Calculated properties

We ran r2SCAN+rVV10 on AgAl<sub>3</sub>P<sub>2</sub>Te<sub>2</sub> (P-4m2, tetragonal) and found that its D<sub>calc</sub> is 4.21 g/cm³, its signed distance to the hull of all other phases (positive above) is 56 meV/atom and its cohesive energy (E<sub>coh</sub>) is 3.82 eV atom⁻¹.
We ran r2SCANh on La<sub>11</sub>TcTe<sub>11</sub>S<sub>6</sub>I (Cm, monoclinic) (remark: the magnetic order is undecided) and found that its net magnetization is 0.03 μB/atom.
When CsSc3S5 (P21/m) is calculated with r2SCAN+rVV10, the net magnetization is 0.00 μB/atom.
We ran DFT-HSE06 on La<sub>3</sub>SnO<sub>6</sub> (R-3, rhombohedral) and found that its calculated minimum direct energy gap is 3.43 eV and its calculated band gap in the presence of spin-orbit coupling is 3.29 eV.
We ran DFT-r2SCAN on a CoSc<sub>9</sub>Ga<sub>2</sub>Ta<sub>3</sub>Nb<sub>9</sub>O<sub>48</sub>(0 1 0) slab (P1, triclinic) (on: anion) and found that its E<sub>ads</sub>(H) on an anion is -1.54 eV.
We ran DFT-r2SCAN on Mo3Au2Si6 (Immm) and found that its formation energy per atom is -0.26 eV atom⁻¹.
We ran r2SCAN+rVV10 on PdTe<sub>4</sub> (Pmna, orthorhombic) and found that its formation energy per atom is -0.14 eV atom⁻¹.
When Li<sub>2</sub>CaO<sub>2</sub> (P6<sub>3</sub>/mmc, hexagonal) is calculated with DFT-r2SCAN, the D<sub>calc</sub> is 2.76 g/cm³, the signed distance to the hull of all other phases (positive above) is 80 meV/atom and the cohesive energy (E<sub>coh</sub>) is 4.57 eV atom⁻¹.
When tetragonal PrRu₂Si₂ (I4/mmm, no. 139) is calculated with DFT-r2SCAN, the D<sub>calc</sub> is 7.57 g/cm³, the signed distance to the hull of all other phases (positive above) is -176 meV/atom and the total DOS at the Fermi energy is 0.41 per eV per atom.
We ran r2SCAN+rVV10 on Rb<sub>2</sub>Mg<sub>7</sub>Te<sub>8</sub> (P-4m2, tetragonal) and found that its cell volume per atom is 34.5 Å3/atom.
We ran DFT-r2SCAN on Ca<sub>9</sub>Ir (P-3m1, trigonal) (element: Ir) and found that its γ (most stable face and termination) is 0.39 J/m2, its work function Φ for the most stable facet and termination is 2.97 eV and its iridium share of the lowest-energy facet viewed down the surface normal is 0.00 %.
We ran r2SCAN+rVV10 on tetragonal Cs₂AuN₃ (P4/mbm, no. 127) and found that its cell volume per atom is 26.4 Å3/atom.